DFT results

## Ca4SnAs7 (space group Cm, no. 8)
HSE results
calculated band gap: 0.0 eV

## MgCd2HgSe4 (space group Pmm2, no. 25)
PET-OMAD-S+D3(BJ) (machine-learned potential) results
modulus of rigidity (Hill average): 12.53 GPa
polycrystalline Young's modulus (Hill): 34.90 GPa
Voigt-Reuss-Hill Poisson ratio ν_VRH: 0.392
isotropic aggregate V_P: 3.460 km s⁻¹
aggregate shear-wave velocity V_S: 1.456 km s⁻¹
Θ_D (elastic): 163.6 K

## Zn5NiO6 (space group C2/m), +1.5% shear strain between [100] and [010]
WC results
total magnetic moment per atom: 0.2 μB/atom

## In3Al2P4Sb (space group R3m, no. 160), using the In3Ga2P4Sb cell parameters
r²SCAN results
lowest zone-center optical phonon frequency (negative if imaginary): 30.75 1/cm

## Ca2CrSbO6 (space group C2/m, no. 12)
PET-OMat-S (machine-learned potential) results
average volume per atom: 12 Å3/atom

## Y2Sc2CSb2 (space group I4/mmm)
GGA-PBEsol results
elastic stiffness constant C33: 178.4 GPa
elastic stiffness constant C44: 27.37 GPa
Voigt-Reuss-Hill Poisson ratio ν_VRH: 0.265
isotropic aggregate V_P: 5.155 km s⁻¹
aggregate shear-wave velocity V_S: 2.916 km s⁻¹
Θ_D (elastic): 345.4 K

## NbWTe4 (space group Cm)
HSE results
calculated band gap: 0.0 eV

## La2RhTe (space group R-3m, no. 166)
PET-OMat-S (machine-learned potential) results
lowest zone-center optical phonon frequency (negative if imaginary): 70.62 1/cm